Simulation summary

compound, space group, method, result
Hf2 P3 Y1, #71, r2SCAN meta-GGA, imaginary part of the interband dielectric function at 0.5 eV 28; imaginary part of the interband dielectric function at 0.75 eV 30; imaginary part of the interband dielectric function at 1 eV 11; imaginary part of the interband dielectric function at 1.25 eV 6.4; imaginary part of the interband dielectric function at 1.5 eV 5.6; imaginary part of the interband dielectric function at 2 eV 6.0
Ba1 F4 Li1, #2, r2SCAN meta-GGA, theoretical band gap Eg 1.66 eV
Au2 La2 Zn3, #12, r2SCAN meta-GGA, unscreened Drude plasma frequency ħω_p 3.82 eV; lowest principal unscreened plasma frequency 3.39 eV; lowest bulk plasmon energy 11.97 eV; −ε1/ε2 at 633 nm 0.68; solar energy absorption of an opaque layer 35 %; visible light transmittance of a 10 nm film 32 %
Cu2 Si2 Tm1, #139, r2SCAN meta-GGA, imaginary part of the interband dielectric function at 0.5 eV 29; imaginary part of the interband dielectric function at 0.75 eV 27; imaginary part of the interband dielectric function at 1 eV 20; imaginary part of the interband dielectric function at 1.25 eV 17; imaginary part of the interband dielectric function at 1.5 eV 20; imaginary part of the interband dielectric function at 2 eV 19
Au1 Pt4 Si3 Y2, #115, r2SCAN meta-GGA, principal component of the electric field gradient at the yttrium site 5.58 ×10²¹ V/m²; asymmetry parameter of the electric field gradient at Y 0.23
Cu1 O4 Pt1 Zn1, #74, r2SCAN meta-GGA, valence-band separation Ev1 − Ev2 within the VBM spin channel 0.06 eV
Li2Al2Si3O10·2H2O, Fdd2, r2SCAN meta-GGA, theoretical band gap Eg 5.55 eV
Cu1 Li1 O8 Pr4, #65, r2SCAN shifted to the HSE06 gap, "refractive index n along [100] at λ = 589 nm 2.24; n (E ∥ b, λ = 589 nm) 2.12; refractive index along the c axis at 589 nm 2.25"